r2SCAN gives a-InGaZnO4 (cooled at 3 K/ps) with interstitial F (charge -1, as a fluoride ion, with F bonded to Zn at 1.96 Å, Zn at 2.02 Å, Ga at 2.28 Å) (remark: a learned potential made the glass) an ω_max of the defect (harmonic, host fixed) of 462 cm⁻¹ and a Bader charge q_Bader of that F of -0.80 e.